Computed values

Zn<sub>11</sub>Yb (space group I4<sub>1</sub>/amd) by r2SCAN -> ytterbium 5d density of states at the Fermi energy per eV per ytterbium atom 0.40, ytterbium 4f density of states at the Fermi energy per eV per ytterbium atom 0.63, zinc 3d density of states at the Fermi energy per eV per zinc atom 0.004